Calculated properties

| Formula | System | Method | Remark | Core-level Hf 4f7/2 binding-energy shift (relative to the substrate's own line) [eV] | Initial-state part of the Hf 4f7/2 shift (relative to the substrate's own line) [eV] | Final-state (screening) part of the Hf 4f7/2 shift (relative to the substrate's own line) [eV] |
|---|---|---|---|---|---|---|
| clean monoclinic HfO2(001) slab | surface Hf atom (bonded to 4 O and 2 H; 0.8 Å below the adsorbate-free surface's top heavy atom) beside reacted SiHMe3 (split into C3H9Si (on Hf and O) and H (on Hf)), adsorption density 0.95 nm⁻² | r²SCAN ΔSCF on r²SCAN+rVV10 geometries | its lab check passed, but had no case like this; the surface is metastable, as it has a lower form; other products may be lower; less sure for a transition metal in a compound | -0.02 | -0.12 | 0.10 |